a free-standing (010) film of 6 cation layers cut from polar orthorhombic (Pca21) HfO2 (polar axis c, 2×1 cell, bare, doped with 2 Al for Hf and 1 O vacancy per 53 Å² cell, dopants in the outermost cation layer at the face with the higher vacuum level before doping) was studied in one-shot HSE06 on r²SCAN+rVV10 orbitals and geometries (remark: the same calculation in r2SCAN+rVV10 missed its lab check; the doped film is only metastable with the dopants in the middle), where its segregation energy from the film's middle (negative if favorable) equals -0.457 eV per Al.
Within r²SCAN+rVV10, a free-standing (001) slab of polar orthorhombic (Pca21) ZrO2 with 6 cation layers (P ∥ c, 1×2 lateral cell, 2 OH⁻ on the positive end and 2 H⁺ on the negative end, 1 Zr replaced by Al and 1 O replaced by F per 53 Å² cell, dopants in cation layer 1 counted from the negative face) (remark: this method missed its lab check; includes a rearrangement of a face with the dopants in the middle) is found to have a segregation energy from the film's middle (negative if favorable) of -1.194 eV per Al.